Computed values

Within TM, Hf₃Zr₆N (Cmc2₁, orthorhombic) is found to have an electronic DOS in a window of about ±0.4 eV centered on the Fermi energy of 0.819 states/eV per atom.
Within v2-sregTM, the Y_In[0] defect in Y₃RhPd₂In₂Sn (Cm, monoclinic) (27-atom cell) is found to have an electronic DOS in a window of about ±0.4 eV centered on the Fermi energy of 0.606 states/eV per atom.
The Al_Zn defect in BaMgZn₂Ga₂ (P3̄m1, trigonal) (1 in 18) was studied in DFT (r2SCAN), where its electronic DOS in a window of about ±0.4 eV centered on the Fermi energy equals 0.412 states/eV per atom.
Rh₂NiZn₃ (P3̄m1, trigonal) was studied in BEEF-vdW, where its electronic DOS in a window of about ±0.4 eV centered on the Fermi energy equals 0.522 states/eV per atom.
The Ga_Al defect in CrCuAl (P4/nmm, tetragonal) (1 in 8) was studied in HISS, where its electronic DOS in a window of about ±0.4 eV centered on the Fermi energy equals 0.247 states/eV per atom.
Within SG4, a neutral Cu interstitial in Cu2Te (C2/m) (24-atom cell) is found to have an electronic DOS in a window of about ±0.4 eV centered on the Fermi energy of 0.247 states/eV per atom.
Pd9AuSn2 (P4/mmm) was studied in DFT (r2SCAN), where its electronic DOS in a window of about ±0.4 eV centered on the Fermi energy equals 0.730 states/eV per atom.
Within DFT (PBEsol), the Va_Ag[0] defect in La₂YAg (C2/m, monoclinic) (32-atom cell) is found to have an electronic DOS in a window of about ±0.4 eV centered on the Fermi energy of 1.239 states/eV per atom.
The Au_Ti[0] defect (8-fold site) in Ti₂Pd₂Au₂InAl (P4̄m2, tetragonal) (32-atom cell) was studied in HISS (remark: doubtful: the average over energy may be far from the value at the Fermi level itself, and can even change the other way), where its electronic DOS in a window of about ±0.4 eV centered on the Fermi energy equals 0.338 states/eV per atom.
Within DFT (r2SCAN), Ga substituting for Si in YCuSi (Pmmm) (1 in 8) is found to have an electronic DOS in a window of about ±0.4 eV centered on the Fermi energy of 0.468 states/eV per atom.
PtPd₅GeSi₂ (Amm2, orthorhombic) was studied in DFT (r2SCAN), where its electronic DOS in a window of about ±0.4 eV centered on the Fermi energy equals 0.215 states/eV per atom.
Within DFT (r2SCAN), TaMo7N8 (Cm) is found to have an electronic DOS in a window of about ±0.4 eV centered on the Fermi energy of 0.398 states/eV per atom.
Mg₆ZnAl (C2/m, monoclinic) was studied in optB88-vdW, where its electronic DOS in a window of about ±0.4 eV centered on the Fermi energy equals 0.374 states/eV per atom.
The Va_Ni[0] defect (site 2 of 2) in Ni₄Zn₃Ga (Pmma, orthorhombic) (32-atom cell) was studied in HSEsol, where its electronic DOS in a window of about ±0.4 eV centered on the Fermi energy equals 0.292 states/eV per atom.
Within HSE12, the Va_Ga[0] defect (site 5 of 6) in Ga₆N₂PAs₃ (P1, triclinic) (24-atom cell) is found to have an electronic DOS in a window of about ±0.4 eV centered on the Fermi energy of 0.148 states/eV per atom.
Within DFT (r2SCAN), the Va_Fe[0] defect in Ti₂FeCoSb₂ (P4̄m2, tetragonal) (24-atom cell) is found to have an electronic DOS in a window of about ±0.4 eV centered on the Fermi energy of 0.269 states/eV per atom, a spin polarization P close to the Fermi level of -45.65 %, a total spin magnetic moment of the cell of 2 Bohr magnetons and a largest local magnetic moment (spin contribution) of 1.854 Bohr magnetons.
Within N12, the Y_Mg defect in hexagonal MgB₂ (1 in 8) is found to have an electronic DOS in a window of about ±0.4 eV centered on the Fermi energy of 0.207 states/eV per atom.
Within SOGGA, the Oᵢ[0] defect in La₂Ir₄CuSi₃ (P4̄m2, tetragonal) (30-atom cell) is found to have an electronic DOS in a window of about ±0.4 eV centered on the Fermi energy of 0.464 states/eV per atom.
Within DFT (r2SCAN), La4As2TeS (Imma) is found to have an electronic DOS in a window of about ±0.4 eV centered on the Fermi energy of 0.402 states/eV per atom.
Within HSE12s, the Va_Ru[0] defect in SrLaRu₂Si₂ (P4mm, tetragonal) (24-atom cell) is found to have an electronic DOS in a window of about ±0.4 eV centered on the Fermi energy of 0.543 states/eV per atom.
Within DFT (r2SCAN), Am₂AsP (P4/mmm, tetragonal) is found to have an electronic DOS in a window of about ±0.4 eV centered on the Fermi energy of 2.139 states/eV per atom, a spin polarization P close to the Fermi level of 93.66 %, a G_Hill of 44.49 GPa, a Young's modulus E in the Hill approximation of 108.6 GPa, a largest local magnetic moment (spin contribution) of 6.008 Bohr magnetons and an E_mix (ref. AmP and AmAs, both Fm3̄m) of 11.22 meV atom⁻¹.
A15 Cr₃Ir was studied in optB88-vdW, where its electronic DOS in a window of about ±0.4 eV centered on the Fermi energy equals 1.457 states/eV per atom.
The Va_Sn[0] defect (11-fold site) in Ca₂Pd₃Sn₂ (R3m, rhombohedral) (28-atom cell) was studied in hybrid DFT (HSE06), where its electronic DOS in a window of about ±0.4 eV centered on the Fermi energy equals 0.389 states/eV per atom.
Within hybrid DFT (HSE06), the Au_Cu defect in Ca₄Cu (Pm3̄m, cubic) (1 in 8) (remark: doubtful) is found to have an electronic DOS in a window of about ±0.4 eV centered on the Fermi energy of 0.803 states/eV per atom.